Calculated properties

O vacancy with added 2 F near the interface of SiO₂ on 4H-SiC(112̄0), in the amorphous SiO₂, 0.6 Å away from interface 1 by TASK (remark: one site in one model; shallow levels aren't counted) => energetically favoured defect charge q throughout the energy gap of 4H-SiC 0.00 e